Computed values

We ran the study of adsorption in HSE06 (starting from r2SCAN's structures) on the BaSrPrNbO6(1-12) surface in P-1 and found that its adsorption energy of CO by HSE06 is -1.29 eV.